| Formula | Case | Method | Remark | Result |
|---|---|---|---|---|
| Hf$_{0.5}$Zr$_{0.5}$O$_2$ in the tetragonal P42/nmc structure with Sc replacing 3.12% of the cations and F replacing 1.56% of the anions | zero stress, one Zr$_{16}$Hf$_{15}$ScO$_{63}$F special quasirandom structure (SQS) | r²SCAN+rVV10 | - | average Z*$_{Born}$(Sc) 3.99 e; average Z*$_{Born}$(Hf) 5.31 e; average Z*$_{Born}$(Zr) 5.39 e; average Z*$_{Born}$(O) -2.67 e; average Z*$_{Born}$(F) -1.62 e |
| amorphous In-Ga oxide (In:Ga = 2:1) | Ga atom (neighbours O at 1.86, 1.88, 1.91, 1.96 and 2.04 Å; nearest metal In at 2.99 Å; 1.99 Å from the defect) at an O vacancy (charge +2; the missing O was bonded to 2 In and 1 Ga; nearest metals Ga at 2.0 Å, In at 2.0 Å, In at 2.5 Å, In at 3.4 Å and In at 3.4 Å) | HSE06 ΔSCF on r²SCAN geometries | not checked against measurements; a learned potential made the glass; without the cell's charged background, about 0.2 eV higher per unit of positive charge | Ga 2p XPS binding energy shift vs. the mean over Ga atoms in the defect-free film 0.01 eV |